Task: estimate the r²SCAN+U+rVV10 result for rhombohedral NiSnF6·6H2O (space group R-3).
Answer: electrons per atom (filled shells, Ni 3d) 8.2, band centre from the valence band top (filled shells, Ni 3d) -1.46 eV, electrons per atom (filled shells, Sn 5s) 0.5, band centre from the valence band top (filled shells, Sn 5s) -7.36 eV, electrons per atom (filled shells, Sn 5p) 0.7 and band centre from the valence band top (filled shells, Sn 5p) -4.90 eV

Task: estimate the DFT (r2SCAN) result for monoclinic NbVWMo3 (space group P2_1/m).
Answer: electrons per atom (filled shells, Mo 4d) 5.2 and band centre from the Fermi level (filled shells, Mo 4d) -2.51 eV